Within DFT-PBEsol, tetragonal ordered Si0.25Ge0.75 [I-42d] is found to have an average volume per atom of 22 Å3/atom.
Within DFT (r2SCAN), RhNiP [P4/nmm] is found to have an average volume per atom of 12 Å3/atom.
monoclinic Sn2Si5C [Pm] was studied in DFT (r2SCAN), where its average volume per atom equals 21 Å3/atom.
rhombohedral Sn3Cu2Ag [R-3c] was studied in PET-MAD-S 1.6 (machine-learned potential), where its average volume per atom equals 20 Å3/atom.